First-principles data

* Hf(MeCp)2Me(OMe) adsorbed on α-cristobalite SiO2(101) with 4.9 single silanols per nm², adsorbed as the whole molecule, 0.61 per square nanometre: HSE06-D3//r2SCAN+rVV10 (remark: the same calculation in r2SCAN+rVV10 missed its lab check) binding energy to the surface (negative if bound) -1.23 eV